Computed values

We ran HSE06 on r²SCAN geometries on an O atom (bonded to 2 In and 1 Ga; 2.86 Å from the defect) at an O vacancy holding two H (charge 0; as two H on metals; the missing O was bonded to 2 Ga and 1 Zn; nearest metals Ga at 1.9 Å, Zn at 2.1 Å, Ga at 2.2 Å, In at 3.4 Å and Ga at 3.7 Å) in amorphous InGaZnO4 of low density (5.24 g/cm³) (remark: such values missed their lab check; a learned potential made the glass) and found that its C_Q (e²qQ/h) of ¹⁷O is 5.03 MHz.